First-principles data

When wz-GaN:Ca,Si with 8.33% Ca and 8.33% Si as percentages of all cation sites ((0001) layer under equibiaxial strain of +2%, one Ga40Ca4Si4N48 special quasi-random cell, domain-wall-free polarity inversion through the h-BN-like layered structure) is calculated with r2SCAN+rVV10 (remark: this method missed its lab check; real films switch at far lower fields), the intrinsic coercive field from the path's steepest slope (forward) is 36.0 MV/cm and the intrinsic coercive field from the path's steepest slope (backward) is 34.5 MV/cm.

When non-polar orthorhombic (Pbcn) Hf0.5Zr0.5O2 with S on 1.56% of the anion sites (fully relaxed, single Hf16Zr16O63S SQS) is calculated with HSE06 on r2SCAN+rVV10 geometries (remark: not checked against measurements), the highest filled level relative to the polar Pca21 phase's (aligned at the anions) is -0.37 eV and the lowest empty level relative to the polar Pca21 phase's (aligned at the anions) is 0.13 eV.

When brittle cleavage parallel to the (10-11) crystallographic plane of LiTaO3 (space group R3c, rhombohedral) (LiNbO3-type structure, corrugated cut with sides interlocking by 0.60 Å, O outermost on both sides) is calculated with PBEsol on rescaled r2SCAN geometries (remark: not checked against measurements; this cut was chosen for its relaxed work, and a flat one may break fewer bonds), the peak traction (in rigid separation, estimated at r2SCAN's peak opening) is 33.3 GPa.

We ran r2SCAN+rVV10 with HSE06 band edges on Rh on Ge's site in Ge4Se3S (space group P-1) (an ordered alloy, on the 2i site with 1 S + 2 Se neighbours at a mean 2.53 Å) (remark: a lower state may be missing) and found that its zero phonon line (hole capture at charge -1) is 0.74 eV, its relaxation energy (hole capture at charge -1) is 0.30 eV, its mean phonon energy (hole capture at charge -1) is 16 meV, its lower bound on the Huang Rhys factor (hole capture at charge -1) is 18.8, its classical barrier to nonradiative capture (hole capture at charge -1) is 0.17 eV and its emission width at 300 K (hole capture at charge -1) is 0.30 eV.

When the C_O–Ga_Al center in sapphire (Al2O3) (charge 0, spin 1, about C1 symmetry, nucleus: Al with 5 O at 1.83 to 2.06 Å and 1 C at 2.08 Å, 2.08 Å from the atom with the most spin) is calculated with DD-PBE0 on HSE06 geometries (remark: the isotropic part lacks core polarization), the isotropic ²⁷Al hyperfine coupling a is 33.2 MHz and the axial ²⁷Al hyperfine coupling b (A∥ = a + 2b) is 6.07 MHz.

When Ga on the As sublattice near the interface of an In0.5Ga0.5As film pseudomorphic to InP(001) (at a depth of 6.7 Å in the In0.5Ga0.5As from interface 1, with 2 Ga + 2 In as nearest neighbors) is calculated with TASK (remark: one site in one model; shallow levels aren't counted), the stable charge with the Fermi level at the VBM of In0.5Ga0.5As is 0.00 e and the stable charge with the Fermi level at the CBM of In0.5Ga0.5As is -2 e.

We ran r2SCAN with HSE06 band edges on Cr_Bi in Aurivillius-phase SrBi2Ta2O9 (space group Cmc21, orthorhombic) (remark: less sure for a partly filled d or f shell; the host's gap is unsure; this method missed its lab check) and found that its transition level above valence band (+3/0) is 1.88 eV, its transition level below conduction band (+3/0) is 1.89 eV, its transition level above valence band (0/-1) is 3.13 eV and its transition level below conduction band (0/-1) is 0.64 eV.

When Si on As's site next to Si on Ga's site in zinc-blende GaAs (space group F-43m) (charge 0, atom: Si with 1 Si at 2.34 Å and 3 Ga at 2.40 Å, part of the defect) is calculated with HSE06 ΔSCF on r2SCAN geometries (remark: such values missed their lab check; one k-point can split like atoms by about 0.3 eV; the frozen core may make Si's shifts 10 to 20% too large), the core-level Si 2p binding-energy shift (relative to Si on Ga's site at charge +1) is -2.42 eV.

We ran LAK ΔSCF on r2SCAN geometries on an O atom (neighbours Zn at 2.11 Å (which has 5 O), Zn at 2.16 Å (4 O), In at 2.17 Å (5 O), In at 2.18 Å (3 O); 2.62 Å from the defect) at an O vacancy (charge 0; the missing O was bonded to 2 In and 1 Zn; nearest metals In at 1.2 Å, In at 2.1 Å, Zn at 2.2 Å, Zn at 3.1 Å and In at 3.4 Å) in a-InZnO (In:Zn = 5:1) (remark: not checked against measurements; a learned potential made the glass) and found that its core-level O 1s binding-energy shift (relative to its element's mean in the defect-free film) is -0.28 eV.

When monoclinic P21/c ZrO2 with 6.25% cation-site Nd doping and 1.56% of O sites vacant for charge compensation (lattice-matched to the polar phase's (111) plane under +2% biaxial strain, own minimum-energy orientation, cation disorder from a single Zr30Nd2O63 SQS) is calculated with r2SCAN+rVV10, the effective coordination number of Nd is 6.2, the mean bond length of Nd is 2.332 Å, the effective coordination number of Zr is 6.6, the mean bond length of Zr is 2.140 Å, the effective coordination number of O is 3.3 and the mean bond length of O is 2.143 Å.

We ran PBEsol (partly with r2SCAN force constants) + T-matrix and Boltzmann transport on Cu on Ga's site in alpha-Ga2O3 (space group R-3c) (neutral, 2 unpaired electrons, 1e20 defects/cm³, averaged over directions) (remark: the same calculation in r2SCAN missed its lab check; leaves out scattering by the defect's spin or reorientation) and found that its lattice thermal conductivity at 200 K is 25.6 W/(m K), its lattice thermal conductivity at 400 K is 10.8 W/(m K) and its lattice thermal conductivity at 600 K is 7.00 W/(m K).

When a Zn atom (neighbours O at 1.98, 2.00 and 2.03 Å; H at 1.59 Å; nearest metal Zn at 2.92 Å; 1.59 Å from the defect) at an O vacancy holding one H (charge -1; as H on metal; the missing O was bonded to 1 In and 3 Zn; nearest metals In at 1.7 Å, Zn at 1.9 Å, Zn at 2.0 Å, Zn at 2.2 Å and Zn at 3.1 Å) in a-InZnO (In:Zn = 1:3) is calculated with HSE06 ΔSCF on r2SCAN geometries (remark: not checked against measurements; a learned potential made the glass; it may ionize in a larger cell; metals trap two of the electrons, and in HSE06 such forms are almost never as stable as charge +1; without the cell's charged background, about 0.2 eV higher per unit of positive charge), the core-level Zn 2p binding-energy shift (relative to its element's mean in the defect-free film) is 0.14 eV.